DFT results

one-shot HSE06 on r2SCAN+rVV10 orbitals and geometries gives a free-standing (011) slab of polar orthorhombic (Pca21) Hf₀.₅Zr₀.₅O₂ with 4 cation layers (spontaneous polarization along c, Hf/Zr/Hf/Zr plane sequence, 1 OH⁻/37 Å² added to the + face, 1 H⁺/37 Å² to the − face) (remark: not checked against measurements; sensitive to the arrangement of H; the k-mesh can miss a band edge) an ionization potential (IP) on the positive-polarization side of 7.85 eV, an ionization potential (IP) of the negative polar face of 6.72 eV, an electron affinity E_vac − E_C on the side with positive bound polarization charge of 2.49 eV, a χ (P⁻ surface) of 1.36 eV and a calculated energy band gap (counting any surface states) of 5.36 eV.
r2SCAN+rVV10 predicts that a free-standing (101) slab of tetragonal (P42/nmc) HfO₂ with 5 cation layers (orientation given for a 3.6 × 3.6 × 5.2 Å bulk cell, each surface carrying 3 adsorbed H₂O per 45 Å²) (remark: not checked against measurements; it may have no barrier to the lower form; sensitive to the arrangement of H; only metastable; the k-mesh can miss a band edge) has an IP (average of both sides) of 6.46 eV, an E_vac − E_CBM averaged over both faces of 1.06 eV and a calculated energy band gap (counting any surface states) of 5.41 eV.
one-shot HSE06 on r2SCAN+rVV10 orbitals and geometries gives a freestanding ZrO₂ membrane with (-111) faces and 2 cation layers, derived from the monoclinic P21/c polymorph (adsorbate density 4 H₂O/44 Å² on each face) (remark: not checked against measurements; some molecules are loosely bound and turn easily; sensitive to the arrangement of H; the k-mesh can miss a band edge) an IP (average of both sides) of 6.37 eV, an E_vac − E_CBM averaged over both faces of 0.69 eV and a calculated energy band gap (counting any surface states) of 5.68 eV.
r2SCAN+rVV10 gives a suspended 10-cation-layer-thick TiO₂ membrane cut parallel to the (001) plane of anatase (I41/amd) (pristine surface) (remark: the same calculation in HSE06 missed its lab check; the k-mesh can miss a band edge) an ionisation energy from the bulk band edge (mean of both faces) of 7.22 eV.
r2SCAN+rVV10 predicts that a free-standing (10-10) film of 6 cation layers cut from wurtzite (P63mc) GaN (2×1 cell, with 2 HCl taken up on each face per 33 Å² cell) (remark: the same calculation in HSE06 missed its lab check; sensitive to the arrangement of H; the k-mesh can miss a band edge) has an ionisation energy from the bulk band edge (mean of both faces) of 7.65 eV.